DFT results

r2SCAN+rVV10 gives the reaction Si-H* + Hf(MeCp)2Me(OMe) → Si-OMe* + HfH(MeCp)2Me (Hf(MeCp)2Me(OMe) = methoxo(methyl)bis(methylcyclopentadienyl)hafnium) on 4H-SiC(0001), with one H on each top Si atom (0.98 nm² cell) (remark: on the hexagonally stacked one of this polytype's two terraces) a Bader charge of the reacting Si atom at the transition state of 2.85 e, a Bader charge of the reacting H atom at the transition state of -0.67 e, a Bader charge of the reacting Hf atom at the transition state of 2.22 e and a Bader charge of the reacting O atom at the transition state of -1.31 e.